{"compound": "Ga4In2O9", "space_group": "C2/c, no. 15", "method": "DFT-r2SCAN", "formation energy [eV/atom]": -1.95}